Ru2MgO6 (P321, #150), calculated at 600 K by r²SCAN → force from third-order IFCs as % of that from second-order IFCs at classical thermal displacements 21, four-phonon percentage of the total scattering rate of heat-carrying phonons 3, percentage of lattice thermal conductivity from wave-like tunnelling 13
W2CoLi2O8 (P-1, #2), calculated at 600 K by r2SCAN+U → force from third-order IFCs as % of that from second-order IFCs at classical thermal displacements 21, four-phonon percentage of the total scattering rate of heat-carrying phonons 13, percentage of lattice thermal conductivity from wave-like tunnelling 22
FeMoGe (F-43m, #216), calculated at 600 K by r²SCAN → force from third-order IFCs as % of that from second-order IFCs at classical thermal displacements 15, four-phonon percentage of the total scattering rate of heat-carrying phonons 6, percentage of lattice thermal conductivity from wave-like tunnelling 1
Mg5SeS4 (I4/mmm, #139), calculated at 300 K by r²SCAN → force from third-order IFCs as % of that from second-order IFCs at classical thermal displacements 19, four-phonon percentage of the total scattering rate of heat-carrying phonons 14, percentage of lattice thermal conductivity from wave-like tunnelling 6
alphaII-VO5P, calculated at 300 K by r2SCAN+rVV10 → force from third-order IFCs as % of that from second-order IFCs at classical thermal displacements 13, four-phonon percentage of the total scattering rate of heat-carrying phonons 8, percentage of lattice thermal conductivity from wave-like tunnelling 3
TeSe2 (C2, #5), calculated at 600 K by r2SCAN+rVV10 → force from third-order IFCs as % of that from second-order IFCs at classical thermal displacements 29, four-phonon percentage of the total scattering rate of heat-carrying phonons 14, percentage of lattice thermal conductivity from wave-like tunnelling 7
Cr4InAgS8 (F-43m, #216), calculated at 600 K by r²SCAN → force from third-order IFCs as % of that from second-order IFCs at classical thermal displacements 23, four-phonon percentage of the total scattering rate of heat-carrying phonons 13, percentage of lattice thermal conductivity from wave-like tunnelling 7
MgCd2Te3 (Cc), at 300 K by r2SCAN+rVV10 → force from third-order IFCs as % of that from second-order IFCs at classical thermal displacements 24, four-phonon percentage of the total scattering rate of heat-carrying phonons 27
Cr4InAuS8 (F-43m, #216), calculated at 300 K by r²SCAN → force from third-order IFCs as % of that from second-order IFCs at classical thermal displacements 16, four-phonon percentage of the total scattering rate of heat-carrying phonons 12, percentage of lattice thermal conductivity from wave-like tunnelling 6
TaGaCa2O6 (P21/c, #14), calculated at 300 K by r²SCAN → force from third-order IFCs as % of that from second-order IFCs at classical thermal displacements 14, four-phonon percentage of the total scattering rate of heat-carrying phonons 6, percentage of lattice thermal conductivity from wave-like tunnelling 11
Ba2InSbO (P21/m), at 300 K by r2SCAN+rVV10 → force from third-order IFCs as % of that from second-order IFCs at classical thermal displacements 22, four-phonon percentage of the total scattering rate of heat-carrying phonons 7, percentage of lattice thermal conductivity from wave-like tunnelling 3
Tb3ONSe2 (C2/m, #12), calculated at 300 K by r²SCAN → force from third-order IFCs as % of that from second-order IFCs at classical thermal displacements 15, four-phonon percentage of the total scattering rate of heat-carrying phonons 12, percentage of lattice thermal conductivity from wave-like tunnelling 3
LaPS (Pnma, #62), calculated at 600 K by r²SCAN → force from third-order IFCs as % of that from second-order IFCs at classical thermal displacements 24, four-phonon percentage of the total scattering rate of heat-carrying phonons 8, percentage of lattice thermal conductivity from wave-like tunnelling 5
Cu2SiS3 (Fdd2, #43), calculated at 300 K by r²SCAN → force from third-order IFCs as % of that from second-order IFCs at classical thermal displacements 20, four-phonon percentage of the total scattering rate of heat-carrying phonons 13
Na2ZnGe2Se6 (I4/mcm), at 300 K by r2SCAN+rVV10 → force from third-order IFCs as % of that from second-order IFCs at classical thermal displacements 19, four-phonon percentage of the total scattering rate of heat-carrying phonons 28, percentage of lattice thermal conductivity from wave-like tunnelling 19
NiSnP2O8 (P21/m, #11), calculated at 600 K by r2SCAN+U → force from third-order IFCs as % of that from second-order IFCs at classical thermal displacements 17, four-phonon percentage of the total scattering rate of heat-carrying phonons 11, percentage of lattice thermal conductivity from wave-like tunnelling 11